First-principles data

a-InGaZnO$_{4}$ cooled at a rate of 3 × 10¹² K/s, Zn atom (bonded to 3 O; to 4 O without the defect; 2.83 Å from the defect) at interstitial H (charge -1; as a hydroxyl; nearest metals In at 2.5 Å, In at 2.5 Å, In at 2.7 Å, Zn at 2.8 Å and Zn at 2.8 Å); r2SCAN (remark: not checked against measurements; a learned potential made the glass; it may ionize in a larger cell; metals trap two of the electrons, and in HSE06 such forms are almost never as stable as charge +1; includes a lasting rearrangement of the glass; without the cell's charged background, about 0.2 eV higher per unit of positive charge; with the core hole its sign may differ); Zn 1s XPS binding energy shift (initial-state approximation) referenced to the mean of all Zn sites in the defect-free film 0.79 eV; initial-state Zn 1s core-level binding energy shift relative to the same atom in the defect-free structure 0.87 eV